DFT results

compound	symmetry	case	functional	density of states within about 0.4 eV of the Fermi level [states/eV per atom]
La2Pt3AgSn4	P-4m2, tetragonal	neutral vacant tin site (site 1 of 3), 30-atom supercell	PBEsol	0.522
La3ScPd12	P4/mmm, tetragonal	neutral vacant palladium site (site 5 of 5), 32-atom supercell	r2SCAN+SOC	0.307
Ti2NiAu	P4mm, tetragonal	-	r²SCAN	0.825
PdAu14In	Amm2, orthorhombic	neutral vacant gold site (site 6 of 7), 32-atom supercell	r²SCAN	0.268
NbMo2Se4Te2	-	neutral Te vacancy in a sheet, 27-atom cell	WC	0.515
K2ZrTaO6	Fm-3m, cubic	substitutional tin on the zirconium site, on 1 of 4 sublattice sites	r²SCAN	0.483
MgYAu2	Fm-3m, cubic	substitutional cadmium on the magnesium site, on 1 of 8 sublattice sites	HSE12s	0.470
Ta5Ru6Cu	Immm, orthorhombic	neutral vacant ruthenium site (14-fold site), 24-atom supercell	HSE06	0.235